crystal & space group & system & experiment & functional & remark & surface energy [J/m2] \\
\hline
N$_{2}$TaW(11$\bar{2}$0) surface & P$\bar{6}$m2 & 5.8 Å film & - & DFT-PBE & doubtful: it includes the strain energy of another functional's geometry & 2.37 \\
ordered Cd$_{0.5}$Hg$_{0.5}$Se(100) surface & Pmn2$_{1}$ & 11.0 Å film & - & PET-MAD-S 1.6 (machine-learned potential) & - & 0.25 \\
RuGe & Pm-3m & (110) surface, 12.9 Å film & - & DFT-r2SCAN & doubtful: it includes the strain energy of another functional's geometry & 1.43 \\
ordered SnS$_{0.4}$Se$_{0.6}$(11$\bar{2}$0) surface & R$\bar{3}$m & 8.4 Å film & - & PW91 & doubtful: it includes the strain energy of another functional's geometry & 0.17 \\
tellurium(0001) surface & P3$_{1}$21 & 6.0 Å film & - & PW91+SOC & doubtful: it includes the strain energy of another functional's geometry & 0.22 \\
face-centered cubic aluminium(111) surface & - & 7.0 Å film & Al (fcc, Fm-3m): mean surface energy 1.1 J/m² & MACE-MPA-0 (machine-learned potential) & - & 0.77 \\
Ru2Al3 & I4/mmm & (001) surface, 21.4 Å film & - & DFT (LDA) & doubtful: it includes the strain energy of another functional's geometry & 1.49 \\
ZrLi & P4/nmm & (100) surface, 4.5 Å film & - & DFT-PBEsol & - & 1.31 \\
manganese aluminium boride MAB phase(100) surface & Cmmm & 10.1 Å film & - & DFT-PBE & - & 3.12 \\
Au$_{4}$Ti(001) surface & I4/m & 4.0 Å film & - & DFT-PBEsol & - & 1.63 \\
ordered NbAs$_{0.5}$P$_{0.5}$(010) surface & Imm2 & 3.4 Å film & - & RPBE & doubtful: it includes the strain energy of another functional's geometry & 1.63 \\
ordered FeSe$_{0.5}$Te$_{0.5}$(11$\bar{2}$0) surface & P$\bar{6}$m2 & 6.0 Å film & - & SevenNet-l3i5 (machine-learned potential) & - & 0.84 \\
L11 NiCu & R-3m & (10-10) surface, 5.7 Å film & - & DFT-PBEsol & - & 2.34 \\
titanium(IV) oxide(001) surface & Pnma & 13.5 Å film & TiO2 (rutile, P42/mnm): mean surface energy 2.2 J/m² (surface enthalpy) & Buckingham (force field) & - & 0.74 \\
Cu$_{2}$InO$_{4}$Sc(010) surface & C2/m & 8.1 Å film & - & MACE-MPA-0+D3(BJ) (machine-learned potential) & - & 1.27 \\
BeSnP2 & I-42d & (110) surface, 9.5 Å film & - & r2SCAN+D3(BJ) & - & 1.18 \\
CaCdO$_{8}$S$_{2}$(010) surface & Amm2 & 10.4 Å film & - & SevenNet-l3i5 (machine-learned potential) & - & 0.19 \\
Na2LiNi3O6 & P-1 & (001) surface, 6.2 Å film & - & DFT-PBEsol & - & 0.50 \\
tetragonal silicon(IV) sulfide(110) surface & - & 7.8 Å film & - & DFT (LDA) & doubtful: it includes the strain energy of another functional's geometry & 0.81 \\
ordered In$_{0.4}$Ga$_{0.6}$As(11$\bar{2}$0) surface & R3m & 4.1 Å film & - & DFT-PBE & doubtful: it includes the strain energy of another functional's geometry & 0.37 \\
GeNiTi(100) surface & Pnma & 12.4 Å film & - & MS2 & - & 2.61 \\
CN$_{4}$Nb$_{3}$Ti$_{2}$(010) surface & Immm & 4.3 Å film & - & SevenNet-0 (machine-learned potential) & - & 1.22 \\
CGeSn$_{2}$(11$\bar{2}$0) surface & R3m & 5.8 Å film & - & DFT (LDA) & - & 0.49 \\
ordered InP$_{0.5}$As$_{0.5}$(11$\bar{2}$0) surface & R$\bar{3}$m & 9.8 Å film & - & DFT-PBE & doubtful: it includes the strain energy of another functional's geometry & 0.53 \\
ordered Ta$_{0.5}$Nb$_{0.5}$Ru(110) surface & P4/mmm & 6.4 Å film & - & DFT-PBE & doubtful: it includes the strain energy of another functional's geometry & 2.48 \\
ordered Zr$_{0.5}$Ti$_{0.5}$O$_{2}$(001) surface & I4$_{1}$/a & 5.2 Å film & - & SevenNet-0 (machine-learned potential) & - & 0.70 \\
ordered Ga$_{0.8}$Al$_{0.2}$As(11$\bar{2}$0) surface & Cm & 6.0 Å film & - & DFT (LDA) & doubtful: it includes the strain energy of another functional's geometry & 0.89 \\
tungsten diphosphide(010) surface & Cmc2$_{1}$ & 16.7 Å film & - & PET-OMAD-S (machine-learned potential) & - & 1.43 \\
Ag$_{2}$LaMg(110) surface & Fm$\bar{3}$m & 7.6 Å film & - & r2SCAN+D4 & doubtful: it includes the strain energy of another functional's geometry & 0.91 \\
MnP-type NiSi & Pnma & (001) surface, 5.5 Å film & - & DFT-r2SCAN & doubtful: it includes the strain energy of another functional's geometry & 2.00 \\
Cd$_{3}$S$_{2}$Se$_{2}$Zn(010) surface & Cm & 6.2 Å film & - & PET-OMAD-S (machine-learned potential) & - & 0.36 \\
Cu2Sb-type manganese aluminum germanide(100) surface & - & 7.7 Å film & - & SevenNet-l3i5 (machine-learned potential) & - & 1.26 \\